Formula	Case	Method	on-site magnetic moment of the solute [μ_B]	Difference in total spin moment between the defective and perfect supercells, M(defect) − M(perfect) [μ_B]
ferrite (Fe)	substitutional Ga	PBEsol	0.0	-3.2